Simulation summary

| crystal | system | functional | interatomic distance R(C-I) for the bond cleaved during the reaction [Å] | C-I Mayer bond order (bond broken by the reaction) | d(Cu–C) for the bond formed by the reaction [Å] | Mayer bond order of the new Cu–C bond made by the reaction | d(Cu–I) for the bond formed by the reaction [Å] | Mayer bond order of the new Cu–I bond made by the reaction |
|---|---|---|---|---|---|---|---|---|
| the reactant complex of the gas-phase oxidative addition Cu(hfac) + CH3CH2I → Cu(C2H5)(hfac)I | singlet; hfac: hexafluoroacetylacetonate | ωB97X-D3(BJ) | 2.14 | 0.99 | 3.36 | 0.00 | 2.45 | 0.66 |